compound	symmetry	method	cohesive energy with spin-orbit coupling [eV/atom]	experiment
C10H10Cl6N2Pt	Ibam	r2SCAN+rVV10	4.55	-
ilmenite-type lithium tantalate	-	DFT-r2SCAN	6.41	-
Na2CaHfO4	P2/m	DFT-r2SCAN	5.60	-
Ca2ZnWN4	Pmn21	DFT-r2SCAN	5.00	-
Li3Sc3HfS8	R-3m	DFT-r2SCAN	5.06	-
K2OsO2Cl4	I4/mmm	DFT-r2SCAN	3.73	-
CuTa2O6	Imm2	DFT-r2SCAN	6.50	-
C10H8N8Pt	C2/c	r2SCAN+rVV10	5.03	-
KOsONCl5	P21/m	r2SCAN+rVV10	3.61	-
Na3Ca2TaO6	C2/m	DFT-r2SCAN	5.43	-
KIrS2	R-3m	DFT-r2SCAN	4.15	-
AlIrO4	Cmmm	DFT-r2SCAN	5.42	-
RbCoIrS3	P21/m	DFT-r2SCAN	4.16	-
C13H16N4PtS4	P-1	r2SCAN+rVV10	4.61	-
LaCuW2O8	P-1	DFT-r2SCAN	6.25	-
Pt	Fm-3m	DFT-r2SCAN	5.15	cohesive energy = 5.85 eV per atom (298 K)